Simulation summary

With r2SCAN+rVV10, we obtain for a-Te0.86As0.14 (remark: a learned potential made the glass; this method failed its lab check; its conductivities tend to be low) a k_AF (T = 300 K) of 0.136 W/mK and a thermal diffusivity (300 K) of 0.119 mm²/s.